crystal	system	method	magnetic moment within the O's atomic spheres (at 4.57 fs) [μB]	magnetic moment within the O's atomic spheres (at 9.87 fs) [μB]	magnetic moment within the O's atomic spheres (at 15.67 fs) [μB]	magnetic moment within the O's atomic spheres (at 26.07 fs) [μB]	magnetic moment within the O's atomic spheres (at 38.07 fs) [μB]	magnetic moment within the O's atomic spheres (at 53.07 fs) [μB]
α-cristobalite SiO2(101) with 4.9 single silanols per nm²	recoil ejection of O from the surface, kick along the outward normal to the O atom, which has 2 O-Si bonds to the surface and lies 1.50 Å below the highest atom, 1.63 nm² cell at 0 K, one trajectory after a recoil of 12.07 eV	r2SCAN molecular dynamics	0.00	0.00	0.37	1.24	1.37	1.43